Simulation summary

1. low-density amorphous structure of InGaZnO4 at 5.24 grams per cubic centimetre, Zn atom (neighbours O at 1.88, 1.92, 2.03 and 2.16 Å; nearest metal In at 3.09 Å; 3.86 Å from the defect) at an O vacancy (charge +2; the missing O was bonded to 3 In and 1 Zn; nearest metals In at 2.4 Å, In at 2.6 Å, Zn at 2.8 Å, In at 3.2 Å and Zn at 3.3 Å): HSE06 on r2SCAN geometries (remark: such values missed their lab check; a learned potential made the glass; includes a lasting rearrangement of the glass; the sign means little, as η is near 1) quadrupole coupling C_Q of ⁶⁷Zn -30.9 MHz, field-gradient asymmetry η 0.97
2. amorphous gallium-zinc oxide (1:5 Ga:Zn), Zn atom (bonded to 4 O; 3.38 Å from the defect) at an O vacancy holding one H (charge -1; as H on metal; the missing O was bonded to 2 Ga and 1 Zn; nearest metals Ga at 1.7 Å, Zn at 1.8 Å, Ga at 2.5 Å, Zn at 3.1 Å and Zn at 3.3 Å): HSE06 on r2SCAN geometries (remark: such values missed their lab check; a learned potential made the glass; metals trap two of the electrons, and in HSE06 such forms are almost never as stable as charge +1) quadrupole coupling C_Q of ⁶⁷Zn -25.7 MHz